We ran r2SCAN + harmonic transition-state theory on diffusion of interstitial B in elemental ruthenium (Ru) (space group P6$_{3}$/mmc, No. 194) (in the fastest direction, along [001]) (remark: this method missed its lab check on diffusivities) and found that its log₁₀ D (D in m²/s) at 100 °C is -29.7, its log₁₀ D (D in m²/s) at 400 °C is -19.2, its log₁₀ D (D in m²/s) at 800 °C is -14.3, its activation energy for diffusion from the Arrhenius slope at 400 °C is 1.74 eV and its log10 D$_{0}$ (D$_{0}$ in m²/s, T = 400 °C) is -6.2. When diffusion of interstitial B in Ti$_{2}$AlC (space group P6$_{3}$/mmc, No. 194) (in the slowest direction, along [001]) is calculated with r2SCAN+rVV10 + harmonic transition-state theory on rescaled r2SCAN geometries and vibrations (remark: not checked against measurements), the log₁₀ D (D in m²/s) at 100 °C is -48.3, the log₁₀ D (D in m²/s) at 400 °C is -29.4, the log₁₀ D (D in m²/s) at 800 °C is -20.7, the activation energy for diffusion from the Arrhenius slope at 400 °C is 3.12 eV and the log10 D$_{0}$ (D$_{0}$ in m²/s, T = 400 °C) is -6.1. We ran RPBE + harmonic transition-state theory on rescaled r2SCAN geometries and vibrations on diffusion of interstitial H in trimolybdenum silicide (Mo$_{3}$Si) (space group Pm$\bar{3}$n, No. 223) (no tunneling) (remark: not checked against measurements) and found that its log₁₀ D (D in m²/s) at 100 °C is -9.9, its log₁₀ D (D in m²/s) at 400 °C is -8.4, its log₁₀ D (D in m²/s) at 800 °C is -7.8, its activation energy for diffusion from the Arrhenius slope at 400 °C is 0.24 eV and its log10 D$_{0}$ (D$_{0}$ in m²/s, T = 400 °C) is -6.7. We ran r2SCAN + harmonic transition-state theory on diffusion of interstitial H in titanium diboride (TiB$_{2}$) (space group P6/mmm, No. 191) (no tunneling, in the fastest direction, within the (001) plane) (remark: not checked against measurements) and found that its log₁₀ D (D in m²/s) at 100 °C is -14.2, its log₁₀ D (D in m²/s) at 400 °C is -10.9, its log₁₀ D (D in m²/s) at 800 °C is -9.4, its activation energy for diffusion from the Arrhenius slope at 400 °C is 0.54 eV and its log10 D$_{0}$ (D$_{0}$ in m²/s, T = 400 °C) is -6.9. When H migration by the interstitial mechanism in Pd2Si (space group P-62m) (no tunneling, in the fastest direction, within the (001) plane) is calculated with RPBE + harmonic transition-state theory on rescaled r2SCAN geometries and vibrations (remark: not checked against measurements), the log₁₀ D (D in m²/s) at 100 °C is -9.2, the log₁₀ D (D in m²/s) at 400 °C is -8.2, the log₁₀ D (D in m²/s) at 800 °C is -7.8, the activation energy for diffusion from the Arrhenius slope at 400 °C is 0.16 eV and the log10 D$_{0}$ (D$_{0}$ in m²/s, T = 400 °C) is -7.0. When diffusion of interstitial P in titanium monoaluminide (TiAl) (space group P4/mmm, No. 123) (in the slowest direction, within the (001) plane) is calculated with r2SCAN+rVV10 + harmonic transition-state theory on rescaled r2SCAN geometries and vibrations (remark: not checked against measurements; run without spin, though r2SCAN would give the crystal moments; most of the impurity would be trapped at vacancies, so a measured diffusivity would be lower), the log₁₀ D (D in m²/s) at 100 °C is -28.8, the log₁₀ D (D in m²/s) at 400 °C is -18.5, the log₁₀ D (D in m²/s) at 800 °C is -13.7, the activation energy for diffusion from the Arrhenius slope at 400 °C is 1.72 eV and the log10 D$_{0}$ (D$_{0}$ in m²/s, T = 400 °C) is -5.6. When He migration by the interstitial mechanism in NiSi (space group Pnma) (on the way He takes a site of Si and pushes that atom out, in the slowest direction, along [100]) is calculated with PBEsol + harmonic transition-state theory on rescaled r2SCAN geometries and vibrations (remark: not checked against measurements; most of the impurity would be trapped at vacancies, so a measured diffusivity would be lower), the log₁₀ D (D in m²/s) at 100 °C is -22.7, the log₁₀ D (D in m²/s) at 400 °C is -15.1, the log₁₀ D (D in m²/s) at 800 °C is -11.7, the activation energy for diffusion from the Arrhenius slope at 400 °C is 1.24 eV and the log10 D$_{0}$ (D$_{0}$ in m²/s, T = 400 °C) is -5.9. We ran RPBE + harmonic transition-state theory on rescaled r2SCAN geometries and vibrations on diffusion of interstitial N in titanium (Ti) (space group P6$_{3}$/mmc, No. 194) (in the fastest direction, along [001]) (remark: the same calculation in r2SCAN missed its lab check on diffusivities) and found that its log₁₀ D (D in m²/s) at 100 °C is -36.6, its log₁₀ D (D in m²/s) at 400 °C is -22.9, its log₁₀ D (D in m²/s) at 800 °C is -16.6, its activation energy for diffusion from the Arrhenius slope at 400 °C is 2.28 eV and its log10 D$_{0}$ (D$_{0}$ in m²/s, T = 400 °C) is -5.9. We ran RPBE + harmonic transition-state theory on rescaled r2SCAN geometries and vibrations on diffusion of interstitial F in trinickel silicide (Ni$_{3}$Si) (space group Pm$\bar{3}$m, No. 221) (remark: not checked against measurements; most of the impurity would be trapped at vacancies, so a measured diffusivity would be lower) and found that its log₁₀ D (D in m²/s) at 100 °C is -16.5, its log₁₀ D (D in m²/s) at 400 °C is -11.8, its log₁₀ D (D in m²/s) at 800 °C is -9.7, its activation energy for diffusion from the Arrhenius slope at 400 °C is 0.78 eV and its log10 D$_{0}$ (D$_{0}$ in m²/s, T = 400 °C) is -6.0. We ran r2SCAN+rVV10 + harmonic transition-state theory on rescaled r2SCAN geometries and vibrations on H migration by the interstitial mechanism in ZrC (space group Fm-3m) (no tunneling) (remark: not checked against measurements; most of the impurity would be trapped at vacancies, so a measured diffusivity would be lower) and found that its log₁₀ D (D in m²/s) at 100 °C is -15.2, its log₁₀ D (D in m²/s) at 400 °C is -11.5, its log₁₀ D (D in m²/s) at 800 °C is -9.8, its activation energy for diffusion from the Arrhenius slope at 400 °C is 0.62 eV and its log10 D$_{0}$ (D$_{0}$ in m²/s, T = 400 °C) is -6.9. We ran PBEsol + harmonic transition-state theory on rescaled r2SCAN geometries and vibrations on F migration by the interstitial mechanism in NiAl (space group Pm-3m) (remark: not checked against measurements; most of the impurity would be trapped at vacancies, so a measured diffusivity would be lower) and found that its log₁₀ D (D in m²/s) at 100 °C is -10.2, its log₁₀ D (D in m²/s) at 400 °C is -8.8, its log₁₀ D (D in m²/s) at 800 °C is -8.2, its activation energy for diffusion from the Arrhenius slope at 400 °C is 0.22 eV and its log10 D$_{0}$ (D$_{0}$ in m²/s, T = 400 °C) is -7.1. When F migration by the interstitial mechanism in IrAl (space group Pm-3m) is calculated with RPBE + harmonic transition-state theory on rescaled r2SCAN geometries and vibrations (remark: not checked against measurements; the real crystal is probably full of vacancies, unlike this ideal one; most of the impurity would be trapped at vacancies, so a measured diffusivity would be lower), the log₁₀ D (D in m²/s) at 100 °C is -12.1, the log₁₀ D (D in m²/s) at 400 °C is -9.8, the log₁₀ D (D in m²/s) at 800 °C is -8.7, the activation energy for diffusion from the Arrhenius slope at 400 °C is 0.38 eV and the log10 D$_{0}$ (D$_{0}$ in m²/s, T = 400 °C) is -7.0. We ran RPBE + harmonic transition-state theory on diffusion of interstitial H in cobalt metal (Co) (space group Fm$\bar{3}$m, No. 225) (ferromagnetic, no tunneling) (remark: this method missed its lab check on activation energies) and found that its log₁₀ D (D in m²/s) at 100 °C is -12.7, its log₁₀ D (D in m²/s) at 400 °C is -9.8, its log₁₀ D (D in m²/s) at 800 °C is -8.5, its activation energy for diffusion from the Arrhenius slope at 400 °C is 0.48 eV and its log10 D$_{0}$ (D$_{0}$ in m²/s, T = 400 °C) is -6.2. When diffusion of interstitial F in titanium disilicide (TiSi$_{2}$) (space group Fddd, No. 70) (with a the shortest axis and c the longest, in the slowest direction, along [010]) is calculated with r2SCAN+rVV10 + harmonic transition-state theory on rescaled r2SCAN geometries and vibrations (remark: not checked against measurements; most of the impurity would be trapped at vacancies, so a measured diffusivity would be lower), the log₁₀ D (D in m²/s) at 100 °C is -14.6, the log₁₀ D (D in m²/s) at 400 °C is -11.2, the log₁₀ D (D in m²/s) at 800 °C is -9.6, the activation energy for diffusion from the Arrhenius slope at 400 °C is 0.57 eV and the log10 D$_{0}$ (D$_{0}$ in m²/s, T = 400 °C) is -6.9. We ran RPBE + harmonic transition-state theory on rescaled r2SCAN geometries and vibrations on diffusion of interstitial H in tantalum heminitride (Ta$_{2}$N) (space group P$\bar{3}$1m, No. 162) (no tunneling, in the slowest direction, along [001]) (remark: not checked against measurements; reaching this path from the most stable site may cost more) and found that its log₁₀ D (D in m²/s) at 100 °C is -18.1, its log₁₀ D (D in m²/s) at 400 °C is -12.7, its log₁₀ D (D in m²/s) at 800 °C is -10.3, its activation energy for diffusion from the Arrhenius slope at 400 °C is 0.88 eV and its log10 D$_{0}$ (D$_{0}$ in m²/s, T = 400 °C) is -6.2. We ran PBEsol + harmonic transition-state theory on rescaled r2SCAN geometries and vibrations on diffusion of interstitial F in metallic silver (Ag) (space group Fm$\bar{3}$m, No. 225) (remark: not checked against measurements; most of the impurity would be trapped at vacancies, so a measured diffusivity would be lower) and found that its log₁₀ D (D in m²/s) at 100 °C is -10.7, its log₁₀ D (D in m²/s) at 400 °C is -8.8, its log₁₀ D (D in m²/s) at 800 °C is -7.9, its activation energy for diffusion from the Arrhenius slope at 400 °C is 0.32 eV and its log10 D$_{0}$ (D$_{0}$ in m²/s, T = 400 °C) is -6.4. When diffusion of interstitial H in molybdenum hemicarbide (Mo$_{2}$C) (space group Pbcn, No. 60) (no tunneling, in the slowest direction, along [100]) is calculated with r2SCAN + harmonic transition-state theory (remark: not checked against measurements), the log₁₀ D (D in m²/s) at 100 °C is -21.2, the log₁₀ D (D in m²/s) at 400 °C is -14.5, the log₁₀ D (D in m²/s) at 800 °C is -11.4, the activation energy for diffusion from the Arrhenius slope at 400 °C is 1.11 eV and the log10 D$_{0}$ (D$_{0}$ in m²/s, T = 400 °C) is -6.1. We ran RPBE + harmonic transition-state theory on rescaled r2SCAN geometries and vibrations on diffusion of interstitial O in palladium (Pd) (space group Fm$\bar{3}$m, No. 225) (remark: the same calculation in r2SCAN missed its lab check on diffusivities; run without spin, though r2SCAN would give the crystal moments) and found that its log₁₀ D (D in m²/s) at 100 °C is -15.4, its log₁₀ D (D in m²/s) at 400 °C is -11.4, its log₁₀ D (D in m²/s) at 800 °C is -9.5, its activation energy for diffusion from the Arrhenius slope at 400 °C is 0.68 eV and its log10 D$_{0}$ (D$_{0}$ in m²/s, T = 400 °C) is -6.3. When a single F atom inserted into amorphous W$_{2}$N (mean over cells, no tunneling) is calculated with RPBE + harmonic transition-state theory on rescaled r2SCAN geometries and vibrations (remark: not checked against measurements; the glass itself settled at a site, which makes this unsure; a most stable site has a host atom moved to another place, and a lower one may have been missed; a cell of the glass isn't fully settled; leaves out a cell with no converged saddle; for H in metallic glasses such barriers are mostly above the measured ones; a learned potential made the glass; may be off by several orders of magnitude), the log₁₀(D/m² s⁻¹) at 25 °C is -51.5, the log₁₀(D/m² s⁻¹) at 100 °C is -42.5 and the log₁₀(D/m² s⁻¹) at 400 °C is -26.6. We ran r2SCAN+rVV10 + harmonic transition-state theory on rescaled r2SCAN geometries and vibrations on Cl migration by the interstitial mechanism in Al3Sc (space group Pm-3m) (remark: not checked against measurements; most of the impurity would be trapped at vacancies, so a measured diffusivity would be lower) and found that its log₁₀ D (D in m²/s) at 100 °C is -14.1, its log₁₀ D (D in m²/s) at 400 °C is -11.0, its log₁₀ D (D in m²/s) at 800 °C is -9.7, its activation energy for diffusion from the Arrhenius slope at 400 °C is 0.50 eV and its log10 D$_{0}$ (D$_{0}$ in m²/s, T = 400 °C) is -7.3. We ran r2SCAN+rVV10 + harmonic transition-state theory on rescaled r2SCAN geometries and vibrations on diffusion of interstitial B in titanium monosilicide (TiSi) (space group Pnma, No. 62) (in the slowest direction, along [001]) (remark: not checked against measurements; most of the impurity would be trapped at vacancies, so a measured diffusivity would be lower) and found that its log₁₀ D (D in m²/s) at 100 °C is -33.6, its log₁₀ D (D in m²/s) at 400 °C is -21.2, its log₁₀ D (D in m²/s) at 800 °C is -15.5, its activation energy for diffusion from the Arrhenius slope at 400 °C is 2.05 eV and its log10 D$_{0}$ (D$_{0}$ in m²/s, T = 400 °C) is -5.9. We ran PBEsol + harmonic transition-state theory on rescaled r2SCAN geometries and vibrations on diffusion of interstitial P in iridium (Ir) (space group Fm$\bar{3}$m, No. 225) (remark: not checked against measurements; the small cell strains the interstitial, raising its energy; the small cell strains the saddle, raising its energy; most of the impurity would be trapped at vacancies, so a measured diffusivity would be lower) and found that its log₁₀ D (D in m²/s) at 100 °C is -37.1, its log₁₀ D (D in m²/s) at 400 °C is -23.3, its log₁₀ D (D in m²/s) at 800 °C is -16.9, its activation energy for diffusion from the Arrhenius slope at 400 °C is 2.30 eV and its log10 D$_{0}$ (D$_{0}$ in m²/s, T = 400 °C) is -6.1. We ran PBEsol + harmonic transition-state theory on rescaled r2SCAN geometries and vibrations on diffusion of interstitial Cl in ruthenium monoaluminide (RuAl) (space group Pm$\bar{3}$m, No. 221) (remark: not checked against measurements; the small cell strains the saddle, raising its energy; most of the impurity would be trapped at vacancies, so a measured diffusivity would be lower) and found that its log₁₀ D (D in m²/s) at 100 °C is -25.2, its log₁₀ D (D in m²/s) at 400 °C is -16.7, its log₁₀ D (D in m²/s) at 800 °C is -12.8, its activation energy for diffusion from the Arrhenius slope at 400 °C is 1.40 eV and its log10 D$_{0}$ (D$_{0}$ in m²/s, T = 400 °C) is -6.3. When a single Cl atom inserted into amorphous Ru$_{50}$Ta$_{50}$ (mean over cells, no tunneling) is calculated with RPBE + harmonic transition-state theory on rescaled r2SCAN geometries and vibrations (remark: not checked against measurements; a site's energy may be too low, if the glass itself settled; an unconverged hop may be higher; for H in metallic glasses such barriers are mostly above the measured ones; a learned potential made the glass; may be off by several orders of magnitude), the log₁₀(D/m² s⁻¹) at 25 °C is -41.4, the log₁₀(D/m² s⁻¹) at 100 °C is -34.4 and the log₁₀(D/m² s⁻¹) at 400 °C is -22.2.